First-principles data

crystal	symmetry	method	remark	result	experiment
monoclinic CuCdAlS3	Cm	PET-OMAD-S (machine-learned potential)	-	Voigt–Reuss–Hill shear modulus 25.33 GPa; Young's modulus (Voigt–Reuss–Hill average) 68.31 GPa; Poisson's ratio from the Hill-averaged bulk and shear moduli 0.349; vL (polycrystal) 5.135 km/s; transverse acoustic velocity vT in polycrystalline form 2.476 km/s; Debye temperature derived from elastic moduli 305.1 K	-
orthorhombic PtPdSi2	Pmc21	PET-MAD-S 1.6 (machine-learned potential)	-	Voigt–Reuss–Hill shear modulus 68.02 GPa; Young's modulus (Voigt–Reuss–Hill average) 178.8 GPa; Poisson's ratio from the Hill-averaged bulk and shear moduli 0.314; vL (polycrystal) 5.024 km/s; transverse acoustic velocity vT in polycrystalline form 2.616 km/s; Debye temperature derived from elastic moduli 353.9 K	-
hexagonal U3Fe2PtGa3	P-6	PET-OMat-S (machine-learned potential)	-	Voigt–Reuss–Hill shear modulus 39.63 GPa; Young's modulus (Voigt–Reuss–Hill average) 107.2 GPa; highest Γ-point phonon frequency of the simulation cell 268.5 1/cm; excess enthalpy over a mechanical mixture of P-62m UPtGa and P-62m UFeGa 2.767 meV atom⁻¹; Poisson's ratio from the Hill-averaged bulk and shear moduli 0.353; vL (polycrystal) 3.658 km/s	-
Ta	Im-3m	PET-MAD-S 1.6 (machine-learned potential)	-	Voigt–Reuss–Hill shear modulus 35.75 GPa; Young's modulus (Voigt–Reuss–Hill average) 98.62 GPa; elastic stiffness constant C11 166.5 GPa; elastic stiffness constant C12 121.1 GPa; elastic stiffness constant C44 48.48 GPa; Poisson's ratio from the Hill-averaged bulk and shear moduli 0.379	shear modulus = 68.65 GPa, Young's modulus = 186.2 GPa (bcc), C11 = 266 GPa (bcc, 298 K), C12 = 161 GPa (bcc), C44 = 81.8 GPa (single crystal, 298 K), Poisson's ratio = 0.35 (bcc, soft annealed)
orthorhombic RuCo2Rh6	Immm	MACE-MPA-0 (machine-learned potential)	-	Voigt–Reuss–Hill shear modulus 136.6 GPa; Young's modulus (Voigt–Reuss–Hill average) 349.0 GPa; highest Γ-point phonon frequency of the simulation cell 204.5 1/cm; excess enthalpy over a mechanical mixture of I4/mmm RuRh8 and I4/mmm RuCo8 48.33 meV atom⁻¹; Poisson's ratio from the Hill-averaged bulk and shear moduli 0.277; vL (polycrystal) 6.256 km/s	-
RbScGeBr6	P312	PET-MAD-S 1.6+D3(BJ) (machine-learned potential)	-	Voigt–Reuss–Hill shear modulus 5.35 GPa; Young's modulus (Voigt–Reuss–Hill average) 14.25 GPa; elastic stiffness constant C11 28.87 GPa; elastic stiffness constant C12 15.55 GPa; elastic stiffness constant C13 11.23 GPa; elastic stiffness constant C33 12.07 GPa	-
tetragonal MgAg2I4	I-42m	PET-MAD-S 1.6 (machine-learned potential)	-	Voigt–Reuss–Hill shear modulus 5.24 GPa; Young's modulus (Voigt–Reuss–Hill average) 13.88 GPa; elastic stiffness constant C11 17.28 GPa; elastic stiffness constant C12 9.48 GPa; elastic stiffness constant C13 12.04 GPa; elastic stiffness constant C33 17.27 GPa	-
Zn4SbPN6	Cm	PET-OMAD-S (machine-learned potential)	-	Voigt–Reuss–Hill shear modulus 76.93 GPa; Young's modulus (Voigt–Reuss–Hill average) 198.5 GPa; highest Γ-point phonon frequency of the simulation cell 891.4 1/cm; excess enthalpy over a mechanical mixture of Cmc21 Zn2PN3 and Cmc21 Zn2SbN3 18.73 meV atom⁻¹; Poisson's ratio from the Hill-averaged bulk and shear moduli 0.290; vL (polycrystal) 6.623 km/s	-
monoclinic Sr2Ni2SnSi3	Cm	SevenNet-0 (machine-learned potential)	-	Voigt–Reuss–Hill shear modulus 19.67 GPa; Young's modulus (Voigt–Reuss–Hill average) 54.00 GPa; highest Γ-point phonon frequency of the simulation cell 327.1 1/cm; excess enthalpy over a mechanical mixture of Cmcm SrNiSi2 and Cmcm SrNiSn2 32.40 meV atom⁻¹; Poisson's ratio from the Hill-averaged bulk and shear moduli 0.373; vL (polycrystal) 4.349 km/s	-
rhombohedral Co2Pt2Ni3	R3m	SevenNet-l3i5 (machine-learned potential)	-	Voigt–Reuss–Hill shear modulus 72.43 GPa; Young's modulus (Voigt–Reuss–Hill average) 194.3 GPa; elastic stiffness constant C11 331.4 GPa; elastic stiffness constant C12 167.5 GPa; elastic stiffness constant C13 128.0 GPa; elastic stiffness constant C33 330.2 GPa	-
tetragonal CaNi4Si2	P42/mnm	MACE-MPA-0 (machine-learned potential)	-	Voigt–Reuss–Hill shear modulus 60.36 GPa; Young's modulus (Voigt–Reuss–Hill average) 156.3 GPa; elastic stiffness constant C11 169.0 GPa; elastic stiffness constant C12 95.43 GPa; elastic stiffness constant C13 104.0 GPa; elastic stiffness constant C33 203.8 GPa	-
monoclinic Sc6Se2S3	C2/m	PET-MAD-S 1.6 (machine-learned potential)	-	Voigt–Reuss–Hill shear modulus 57.22 GPa; Young's modulus (Voigt–Reuss–Hill average) 140.3 GPa; Poisson's ratio from the Hill-averaged bulk and shear moduli 0.226; vL (polycrystal) 6.329 km/s; transverse acoustic velocity vT in polycrystalline form 3.767 km/s; Debye temperature derived from elastic moduli 460.4 K	-
monoclinic ZnCdHgS3	Cc	HSE06 hybrid DFT	-	Voigt–Reuss–Hill shear modulus 22.61 GPa; Young's modulus (Voigt–Reuss–Hill average) 60.68 GPa; excess enthalpy over a mechanical mixture of Cmc21 Cd2HgS3 and Cmc21 Zn2HgS3 1.877 meV atom⁻¹; Poisson's ratio from the Hill-averaged bulk and shear moduli 0.342; vL (polycrystal) 4.113 km/s; transverse acoustic velocity vT in polycrystalline form 2.016 km/s	-
cubic KBaHgSb	F-43m	PET-OMat-S (machine-learned potential)	-	Voigt–Reuss–Hill shear modulus 14.43 GPa; Young's modulus (Voigt–Reuss–Hill average) 35.33 GPa; elastic stiffness constant C11 39.63 GPa; elastic stiffness constant C12 12.17 GPa; elastic stiffness constant C44 14.92 GPa; Poisson's ratio from the Hill-averaged bulk and shear moduli 0.224	-
cubic WRu12	Im-3	PET-OMat-S (machine-learned potential)	-	Voigt–Reuss–Hill shear modulus 74.44 GPa; Young's modulus (Voigt–Reuss–Hill average) 204.8 GPa; elastic stiffness constant C11 442.4 GPa; elastic stiffness constant C12 188.8 GPa; elastic stiffness constant C44 51.33 GPa; Poisson's ratio from the Hill-averaged bulk and shear moduli 0.375	-
orthorhombic Fe2Pd6Au	Fmmm	EAM (force field)	-	Voigt–Reuss–Hill shear modulus 51.80 GPa; Young's modulus (Voigt–Reuss–Hill average) 142.3 GPa; Poisson's ratio from the Hill-averaged bulk and shear moduli 0.374; vL (polycrystal) 4.586 km/s; transverse acoustic velocity vT in polycrystalline form 2.059 km/s; Debye temperature derived from elastic moduli 284.9 K	-
trigonal Ru2Co5Ni3	P3m1	PET-OMat-S (machine-learned potential)	-	Voigt–Reuss–Hill shear modulus 96.64 GPa; Young's modulus (Voigt–Reuss–Hill average) 249.8 GPa; elastic stiffness constant C11 350.3 GPa; elastic stiffness constant C12 150.2 GPa; elastic stiffness constant C13 115.9 GPa; elastic stiffness constant C33 341.5 GPa	-
monoclinic Ca2Mn2P2N	C2/m	MACE-MPA-0 (machine-learned potential)	-	Voigt–Reuss–Hill shear modulus 40.47 GPa; Young's modulus (Voigt–Reuss–Hill average) 101.7 GPa; Poisson's ratio from the Hill-averaged bulk and shear moduli 0.256; vL (polycrystal) 5.586 km/s; transverse acoustic velocity vT in polycrystalline form 3.197 km/s; Debye temperature derived from elastic moduli 420.2 K	-
Zr2TiS4Se2	Cm	PET-OMat-S+D3(BJ) (machine-learned potential)	-	Voigt–Reuss–Hill shear modulus 27.92 GPa; Young's modulus (Voigt–Reuss–Hill average) 68.06 GPa; Poisson's ratio from the Hill-averaged bulk and shear moduli 0.219	-
triclinic Ta9V3Nb2	P1	PET-OMat-S (machine-learned potential)	-	Voigt–Reuss–Hill shear modulus 27.89 GPa; Young's modulus (Voigt–Reuss–Hill average) 79.57 GPa; highest Γ-point phonon frequency of the simulation cell 200.5 1/cm; excess enthalpy over a mechanical mixture of R-3 Ta6Nb and R-3 V6Nb 27.58 meV atom⁻¹; Poisson's ratio from the Hill-averaged bulk and shear moduli 0.426; vL (polycrystal) 4.015 km/s	-
tetragonal Y3Ni2Zn	P4/mmm	PET-OMat-S (machine-learned potential)	-	Voigt–Reuss–Hill shear modulus 32.25 GPa; Young's modulus (Voigt–Reuss–Hill average) 84.44 GPa; elastic stiffness constant C11 124.8 GPa; elastic stiffness constant C12 50.56 GPa; elastic stiffness constant C13 50.10 GPa; elastic stiffness constant C33 113.4 GPa	-
tetragonal Nb2MnSi2	P4/mbm	MACE-MPA-0 (machine-learned potential)	not the ground state	Voigt–Reuss–Hill shear modulus 86.95 GPa; Young's modulus (Voigt–Reuss–Hill average) 215.7 GPa; elastic stiffness constant C11 179.9 GPa; elastic stiffness constant C12 74.34 GPa; elastic stiffness constant C13 136.5 GPa; elastic stiffness constant C33 298.1 GPa	-
trigonal K3NaO2	P-3m1	SevenNet-0+D3(BJ) (machine-learned potential)	doubtful: it relaxed to a cell whose proportions differ from the given one's by over 8%	Voigt–Reuss–Hill shear modulus 6.98 GPa; Young's modulus (Voigt–Reuss–Hill average) 18.09 GPa; elastic stiffness constant C11 40.07 GPa; elastic stiffness constant C12 11.67 GPa; elastic stiffness constant C13 6.16 GPa; elastic stiffness constant C33 17.54 GPa	-
monoclinic CdHgZn2Te4	Pm	DFT (PBEsol)	-	Voigt–Reuss–Hill shear modulus 17.50 GPa; Young's modulus (Voigt–Reuss–Hill average) 46.44 GPa; Poisson's ratio from the Hill-averaged bulk and shear moduli 0.327; vL (polycrystal) 3.268 km/s; transverse acoustic velocity vT in polycrystalline form 1.657 km/s; Debye temperature derived from elastic moduli 175.9 K	-